DFT results

AgCuInGaTe4 (I-4) | DFT-r2SCAN | magnetic moment per atom: 0.00 Bohr magnetons per atom
P-3m1 Cs2PtC2(10-10) on P-4m2 AlInP2(112) [zincblende (110)] | r²SCAN+rVV10 | work of separation (WoS): 0.279 J/m² | shortest interatomic distance across the interface: 3.59 Å | interface dipole (ID): -2.03 eV
bilayer with MoSTe on top of Bi2Te3 | r²SCAN+rVV10 (remark: unreliable, as it has next to no gap) | Eb: 15.6 meV/Å² | interface spacing: 3.80 Å | interfacial dipole shift: -0.127 eV
Fm-3m InTe(111) on P63/mmc BaAgP(11-20), fit 3 | r²SCAN+rVV10 with HSE06 band edges (remark: this method failed a lab check: a barrier's change between two metals on one substrate) | Schottky barrier to the conduction band: 0.434 eV | Schottky barrier to the valence band: 0.300 eV
film of tetragonal AgGaS2(101) on orthorhombic CaZrO3(010) | r²SCAN+rVV10 with HSE06 band edges | valence band offset ΔEv (positive if lower in CaZrO3): 1.18 eV | conduction band offset ΔEc (positive if lower in CaZrO3): -2.18 eV
orthorhombic CdP2(110) on an orthorhombic BiTaO4(010) substrate, lattice match 2 | r²SCAN+rVV10 | work of separation (WoS): 0.847 J/m² | shortest interatomic distance across the interface: 2.21 Å | interface dipole (ID): 0.912 eV
KGdThTe6 (Amm2) | DFT-r2SCAN | density: 5.96 g/cm³ | decomposition energy (negative if stable): 26 meV atom⁻¹ | E_coh per atom: 3.94 eV/atom
cubic LaS(100) on a tetragonal CdSnP2(100) substrate | r²SCAN+rVV10 | shortest interatomic distance across the interface: 2.82 Å | interface dipole (ID): -3.03 eV
orthorhombic CaSnO3(010) on a tetragonal ZnGeP2(100) substrate | r²SCAN+rVV10 | work of separation (WoS): 1.36 J/m² | shortest interatomic distance across the interface: 1.87 Å | interface dipole (ID): 0.138 eV
W(110) [Im-3m] on a tetragonal BaHfN2(001) substrate | r²SCAN+rVV10 (remark: this method failed a lab check: work of separation) | work of separation (WoS): 0.859 J/m²
film of cubic InAs(110) on cubic TiPtGe(110) | r²SCAN+rVV10 with HSE06 band edges | valence band offset ΔEv (positive if lower in TiPtGe): -0.443 eV | conduction band offset ΔEc (positive if lower in TiPtGe): -1.66 eV
rocksalt ZrAs | DFT-r2SCAN | density: 6.78 g/cm³ | decomposition energy (negative if stable): 65 meV atom⁻¹ | E_coh per atom: 5.55 eV/atom | density of states at the Fermi energy: 0.50 per eV per atom
film of cubic KCl(110) on tetragonal MgGeAs2(100), lattice match 3 | r²SCAN+rVV10 with HSE06 band edges | valence band offset ΔEv (positive if lower in MgGeAs2): -3.60 eV | conduction band offset ΔEc (positive if lower in MgGeAs2): 1.48 eV
tetragonal Ti5Te4(110) on a cubic NaI(100) substrate | r²SCAN+rVV10 | shortest interatomic distance across the interface: 3.26 Å | interface dipole (ID): 0.263 eV
film of cubic Cu3NbSe4(110) on cubic SrTiO3(110), lattice match 2 | r²SCAN+rVV10 with HSE06 band edges | valence band offset ΔEv (positive if lower in SrTiO3): 2.04 eV | conduction band offset ΔEc (positive if lower in SrTiO3): 0.848 eV
Fd-3m LaRh2(100) on C2221 Y3TaO7(010) | r²SCAN+rVV10 (remark: this method failed a lab check: work of separation) | work of separation (WoS): 1.91 J/m²